Task: estimate the AM05 result for Ni2Si4Ti3 (No. 12).
Answer: density of states within about 0.2 eV of the Fermi level 0.493 states/eV per atom

Q: What does HSE06 give for the (100) surface of CaMg5Ag2 (Immm) (5.4 Å film) (remark: doubtful)?
A: The density of states within about 0.2 eV of the Fermi level is 0.385 states/eV per atom.